Computed values

| Compound | Space group | Method | Mean Bader charge (Hf) [e] | Mean Bader charge (Zn) [e] | Mean Bader charge (Ge) [e] |
|---|---|---|---|---|---|
| Ge2 Hf1 Zn2 | Cmcm | r²SCAN | 1.52 | 0.03 | -0.79 |